(0 0 1) Th2Fe3Pd15 surface (P4/mmm, No. 123), different surface termination; r2SCAN meta-GGA; surface energy 1.78 J m-2
CsCoBr3 (P63/mmc, No. 194); r2SCAN+rVV10 (remark: the magnetic order is undecided); maximum local magnetic moment 2.58 Bohr magnetons; saturation magnetic polarisation J_s 0.23 T
TmCrGe (P-6m2, No. 187); r2SCAN meta-GGA; mass density 8.09 g/cm³; formation energy with respect to competing phases 145 meV per atom; DOS at E_F 0.31 per eV per atom
Ba2WPN5 (P21/c, No. 14); r2SCAN meta-GGA; mass density 5.89 g/cm³; formation energy with respect to competing phases 67 meV per atom; E_coh per atom 5.32 eV per atom
CrMnAsF (P4/nmm); r2SCAN+rVV10; mass density 5.84 g/cm³; formation energy with respect to competing phases 114 meV per atom; E_coh per atom 3.99 eV per atom; DOS at E_F 0.32 per eV per atom
Nb10Mo2Sb4H (P-4m2); r2SCAN meta-GGA; mass density 9.18 g/cm³; E_coh per atom 5.48 eV per atom; DOS at E_F 0.426 per eV per atom
Ni2SiO4 (nickel orthosilicate) (Pnma, No. 62); r2SCAN+U; energy gain ΔE of the spin-spiral (SS) state vs. the lowest collinear state 0.0 meV per magnetic atom; angle away from parallel or antiparallel alignment for the spiral's nearest rotating spins 0.00 deg; spin-spiral rotation angle per unit length 0 ° per nm
Sr2BeSi2O7 (P-421m); HSE06 hybrid DFT; calculated direct gap E_g^dir 7.00 eV